According to spin-polarised G0W0 from r²SCAN, nickel tellurite (Pnma) (start: r²SCAN) has a G0W0 quasiparticle energy of the lowest unoccupied d level measured from EC (r2SCAN start) of 0.00 eV.

At the spin-polarised G0W0 from r²SCAN level, LiCrGe2O6 (C2/c) (start: r²SCAN) shows a G0W0 quasiparticle energy of the lowest unoccupied d level measured from EC (r2SCAN start) of 0.00 eV.

At the spin-polarised G0W0 from r²SCAN level, CaV3O8 (C2/m) (start: r²SCAN) shows a G0W0 quasiparticle energy of the lowest unoccupied d level measured from EC (r2SCAN start) of 0.00 eV.

At the spin-polarised G0W0 from r²SCAN level, MgMo2O4 (Fd-3m) (start: r²SCAN) shows a G0W0 quasiparticle energy of the lowest unoccupied d level measured from EC (r2SCAN start) of 0.00 eV.

According to spin-polarised G0W0 from r²SCAN, YMoO3 (Pnma) (start: r²SCAN) has a G0W0 quasiparticle energy of the lowest unoccupied d level measured from EC (r2SCAN start) of 0.00 eV.

According to spin-polarised G0W0 from r²SCAN, CrTiTaO6 (P42nm) (start: r²SCAN) has a G0W0 quasiparticle energy of the lowest unoccupied d level measured from EC (r2SCAN start) of 0.00 eV.

At the spin-polarised G0W0 from r²SCAN level, MnV2O5 (Cmcm) (start: r²SCAN) shows a G0W0 quasiparticle energy of the lowest unoccupied d level measured from EC (r2SCAN start) of 0.00 eV.

At the spin-polarised G0W0 from r²SCAN level, AgTiF6 (P-1) (start: r²SCAN) shows a G0W0 quasiparticle energy of the lowest unoccupied d level measured from EC (r2SCAN start) of 0.00 eV.

According to spin-polarised G0W0 from r²SCAN, La2MgMnO6 (R-3) (start: r²SCAN) has a G0W0 quasiparticle energy of the lowest unoccupied d level measured from EC (r2SCAN start) of 0.00 eV.

According to spin-polarised G0W0 from r²SCAN, CuZnW2O8 (P1) (start: r²SCAN) has a G0W0 quasiparticle energy of the lowest unoccupied d level measured from EC (r2SCAN start) of 0.00 eV.

According to spin-polarised G0W0 from r²SCAN, SrFeTeO6 (C2) (start: r²SCAN) has a G0W0 quasiparticle energy of the lowest unoccupied d level measured from EC (r2SCAN start) of 0.00 eV.